Calculated properties

When the aqueous conversion of [Ti(C4H4O6)(OH)2(H2O)2] (distorted octahedral, singlet, ligand bound by 1 alcohol O and 1 carboxyl O, protonated at alcohol O and carboxyl O) to [Ti(C4H4O6)(OH)2(H2O)] (octahedral, singlet, ligand bound by 1 alcohol OH and 2 carboxyl O, protonated at alcohol O and coordinated alcohol O) (balanced by liquid water; ligand, in any protonation state: L-tartrate) is calculated with LC-ωPBE-D3(BJ)/SMD//B3LYP-D4 with no outer waters (remark: not checked against measurements), the standard Gibbs energy change at 25 °C is 5.0 kJ/mol.
We ran scalar-relativistic CCSD(T) on an isolated pair of neutral K and Pt atoms (lowest electronic state found, relative to the separate atoms) (remark: not checked against measurements) and found that its interaction energy (0.4 Å apart) is 3947.0 eV, its interaction energy (0.45 Å apart) is 2784.2 eV, its interaction energy (0.5 Å apart) is 2012.9 eV, its interaction energy (0.6 Å apart) is 1125.0 eV, its interaction energy (0.7 Å apart) is 658.4 eV and its interaction energy (0.8 Å apart) is 389.0 eV.